Task: estimate the r2SCAN+rVV10 result for the (111) facet of UTa$_{3}$ (Fm$\bar{3}$m, cubic).
Answer: specific surface energy 2.74 J/m2

Q: What does r²SCAN give for orthorhombic calcium metaplumbate (remark: no self-trapped carrier was found)?
A: The electron self-trapping energy is 0.00 eV.

Task: estimate the r²SCAN result for La4CuAl3O12 (P-1).
Answer: maximum on-site magnetic moment 1.05 μB, J$_{s}$ 0.00 T and ferromagnetic stabilization energy relative to the lowest competing magnetic order -5 meV per magnetic atom

Task: estimate the r2SCAN+rVV10 result for Hf$_{3}$TiGe$_{7}$TcF$_{32}$ (Cm, monoclinic).
Answer: V/N 14.9 Å³/atom

Q: What does r²SCAN give for Zr$_{3}$Be$_{2}$PbSi$_{2}$Bi (P3m1, trigonal)?
A: The ΔH$_{f}$ is -0.55 eV/atom.

Q: What does r2SCAN+rVV10 give for the (010) facet of RaPb$_{2}$TeSe$_{2}$ (Cmcm, orthorhombic)?
A: The ionization energy is 4.20 eV.

Q: What does r²SCAN give for NaAgTa$_{2}$O$_{6}$ (C2/m, monoclinic)?
A: The crystal density is 6.86 g/cm³, the energy above the lowest-energy combination of other phases is 28 meV/atom and the crystal binding energy relative to isolated atoms is 6.23 eV/atom.

Q: What does r²SCAN give for V$_{5}$Ni$_{6}$Sn$_{6}$ (Cm, monoclinic) (remark: the magnetic order is undecided)?
A: The magnetic moment per atom is 0.06 Bohr magnetons per atom.

Q: What does r²SCAN give for CaNiSn$_{2}$ (Cmcm, orthorhombic)?
A: The V/N is 22.9 Å³/atom.

Q: What does r²SCAN give for Ti$_{19}$Ge$_{4}$N$_{16}$ (R$\bar{3}$m, rhombohedral)?
A: The V/N is 10.7 Å³/atom.

Q: What does r²SCAN give for LiZn$_{7}$Ti$_{8}$N$_{16}$ (P1, triclinic)?
A: The ΔH$_{f}$ is -1.04 eV/atom.

Q: What does r2SCAN's harmonic phonons give for MgZn3O4 (Pmn21)?
A: The ΔE$_{g}$(ZPR) at fixed lattice constants with r²SCAN phonons is -287 meV and the fixed-cell band-gap renormalisation at room temperature using r2SCAN phonons is -358 meV.